With r2SCAN+rVV10, we obtain for Sr₅P₄ (space group Cmce) a K/G of 1.64, a P-wave velocity VP of 4.77 km/s, a vt of 2.77 km/s, a Debye-averaged speed of sound of 3.07 km/s, a Debye temperature θD of 303 K and a glass limit of κ_lat of 0.63 W/m-K.
Calculations on Hf₈C₃N₄ (space group C2/m) with r2SCAN meta-GGA yield a DOS(EF) of 0.18 per eV per atom.
Calculations on YSc2In (space group I-4m2) with r2SCAN meta-GGA yield an E_form of -0.3 eV atom⁻¹.
With r2SCAN meta-GGA, we obtain for Y₆GaAl₅ (space group Cmmm) an interband ε2 averaged over 800–2500 nm of 20.
With r2SCAN meta-GGA, we obtain for Rb₃SrCd₂F₉ (space group P3̄m1) an electron mass m* in the basal (ab) plane of 0.50 m₀ and an electron effective mass along the c axis of 0.57 m₀.
Calculations on KYS₂ (space group R3̄m) with r2SCAN+rVV10 yield an average QTAIM charge of K of 0.80 e, an average QTAIM charge of Y of 2.04 e and an average QTAIM charge of S of -1.42 e.
Calculations on BaSr₅Ag₆ (space group Cmmm) with r2SCAN meta-GGA yield a σ_abs/V for a small spherical nanoparticle in water at λ = 400–700 nm of 27 μm²/μm³ and a σ_abs/V for a small spherical nanoparticle in water at λ = 700–1350 nm of 17 μm²/μm³.
Calculations on Mg₂Pd₅Ag (space group Pbam) with r2SCAN meta-GGA yield a DOS(EF) of 0.60 per eV per atom.
Calculations on KCdCl₂F (space group P2₁/m) with r2SCAN+rVV10 yield an electron effective mass mn* (density of states) of 0.49 m₀, an effective DOS Nc (T = 300 K) of 8.6e+18 per cm³, a gap to the next-higher conduction band of 1.13 eV, a mh of 7.2 m₀, a DOS effective mass m*_DOS (holes) of 19 m₀ and an effective density of states for holes at T = 300 K of 2.1e+21 per cm³.
With r2SCAN + spin-orbit coupling, we obtain for C₈H₅Cl₂NO (space group P2₁/c) a SOC-induced valence-band spin splitting of 0.00 meV, a spin-splitting parameter α of the valence band of 0.00 eV Å, a spin splitting of the conduction band of 0.00 meV and a SOC-induced spin-splitting parameter α (conduction band) of 0.00 eV Å.
Calculations on Tb2BiO2 (space group I4/mmm) with r2SCAN meta-GGA yield a bulk modulus B of 77 GPa.
With r2SCAN meta-GGA, we obtain for Fe2PdPt6 (space group C2/m) a theoretical SOC-corrected band gap of 0.00 eV.